| Compound | Symmetry | Case | Functional | Remark | Result | experiment |
|---|---|---|---|---|---|---|
| ZrGeSi4N8 | Pm | - | revPBE | doubtful: it includes the strain energy of another functional's geometry | E$_{f}$ -0.82 eV per atom | - |
| (001) rock-salt YSb surface | - | 18.6 Å film | revPBE | - | electronic DOS in a window of about ±0.2 eV centered on the Fermi energy 0.116 states/eV per atom | - |
| MoTaN$_{2}$ | P6$_{3}$/mmc, no. 194 | point defect Vac$_\text{N}$[0], 32-atom cell | DFT (r2SCAN) | - | electronic DOS in a window of about ±0.4 eV centered on the Fermi energy 0.283 states/eV per atom | - |
| (010) orthorhombic BaH$_{2}$ surface | - | 10.3 Å film | DFT-PBEsol | - | EA 1.10 eV | - |
| (001) Zn$_{2}$Mg$_{3}$O$_{5}$ surface | Immm, no. 71 | 7.5 Å film | PBEsol+D3(BJ) | doubtful: it includes the strain energy of another functional's geometry | surface formation energy 2.71 J/m2 | - |
| (010) Al$_{2}$Ga$_{2}$P$_{3}$As surface | Cm, no. 8 | 7.8 Å film | DFT-PBE | - | EA 3.89 eV | - |
| ZnHgS$_{2}$ | P3m1, no. 156 | point defect In$_\text{Hg}$ (site 2 of 3), 1 in 9 | DFT-PBE | doubtful | energy of substitution -0.45 eV | - |
| calcite-type AlBO3 | - | Zn substituting for B, 1 in 8 | SevenNet-l3i5 (machine-learned potential) | - | energy of substitution 5.93 eV | - |
| (11$\bar{2}$0) AlScLa$_{2}$O$_{6}$ surface | R$\bar{3}$, no. 148 | 11.1 Å film | DFT (r2SCAN) | - | EA 1.92 eV | - |
| Pt2CdGa3 | Pn-3m | - | PET-OMAD-S (machine-learned potential) | - | Hill shear modulus 16.34 GPa; polycrystalline Young's modulus (Hill) 46.80 GPa; maximum zone-centre vibrational frequency of the computational cell 209.6 cm^-1; energy of mixing ΔE$_{mix}$ (reference states: PtCd$_{2}$ and PtGa$_{2}$, both in space group Fm$\bar{3}$m) 51.31 meV atom⁻¹; Poisson's ratio ν$_{H}$ in the Hill approximation 0.432; polycrystalline longitudinal sound velocity 3.578 km s⁻¹ | - |
| Bi$_{2}$BrI$_{5}$ | - | two-dimensional crystal | PBE+D3(BJ) | doubtful: it includes the strain energy of another functional's geometry | E$_{f}$ -0.74 eV per atom | - |
| (0001) hcp Ni surface | P6$_{3}$/mmc, no. 194 | 4.1 Å film | DFT-PBE | - | net magnetic moment μ 0.67 μ_B/atom | - |
| (001) rock-salt CsCl surface | Fm$\bar{3}$m, no. 225 | 6.9 Å film | r2SCAN+D3(BJ) | - | theoretical minimum direct band gap 5.407 eV | bulk CsCl (Pm-3m): band gap 8.3 eV |
| LiNaS$_{2}$ | C2/m, no. 12 | - | DFT (LDA) | - | average electron effective mass 0.52 m_0 | - |
| HfTi3Si8 | C2 | Ga substituting for Si (next to 2 Si and 4 Ti), 1 in 24 | DFT-PBEsol | - | energy of substitution 0.09 eV | - |
| B4N3As | Pmm2 | Ge substituting for B (next to 4 N), 25% Ge | DFT (r2SCAN) | - | average of the 4 shortest interatomic distances from the doping site 2.303 Å; volume change per atom 49.29 % | - |
| (110) face-centered cubic Al surface | - | 4.3 Å film | EAM (force field) | - | surface formation energy 1.06 J/m2 | Al (Fm-3m): mean surface energy 1.1 J/m² (300 K, approximate) |
| MnFeNi | I4mm | (100) surface, 6.1 Å film | DFT-PBEsol | doubtful | net magnetic moment μ 1.23 μ_B/atom | - |
| (11$\bar{2}$0) Mg$_{2}$PCl surface | P$\bar{6}$m2, no. 187 | 4.5 Å film | DFT-PBEsol | - | average nearest-neighbor distance 2.516 Å; separation of the film's two opposite outermost atomic planes 2.921 Å; min. internuclear distance 2.459 Å | - |
| WS3 | P4/ncc | sheet, 2 layers | PBE+D3(BJ) | - | average nearest-neighbor distance 2.207 Å; thickness t measured between outermost atomic centres 11.12 Å; average layer spacing d$_{avg}$ 5.619 Å | - |
| CeIr2 | Fd-3m | - | DFT-PBE | - | electronic DOS in a window of about ±0.4 eV centered on the Fermi energy 1.694 states/eV per atom | - |
| Ga4AlAs5 | Imm2 | (100) surface, 8.1 Å film | HSE06@PBE | - | E$_{vac}$ − E$_{VBM}$ 5.41 eV | - |
| (11$\bar{2}$0) AlInNSb surface | P3m1, no. 156 | 5.8 Å film | DFT-PBEsol | - | surface formation energy 0.43 J/m2 | - |
| InTe | P63/mmc | Zn substituting for In, 1 in 16 | PBE+D3(BJ) | - | a 4.312 Å; unit-cell parameter c 17.41 Å; average of the 4 shortest interatomic distances from the doping site 2.658 Å; volume change per atom -1.768 % | - |